An ordered alloy with beryllium at a site fraction x = 1/16 on the ruthenium sublattice of ruthenium (P6_3/mmc) (electrically neutral P-6m2 cell of Ru15Be, tensile test along [0001], fully relaxed apart from the imposed strain) was studied in DFT (r2SCAN) (remark: run without spin, though a magnetic state lies lower at the highest stress), where its true tensile stress at 1% strain equals 4.91 GPa, its true tensile stress at 2.5% strain equals 11.8 GPa, its true tensile stress at 5% strain equals 22.0 GPa, its true tensile stress at 7.5% strain equals 29.7 GPa, its true tensile stress at 10% strain equals 33.0 GPa and its true tensile stress at 12.5% strain equals 33.5 GPa.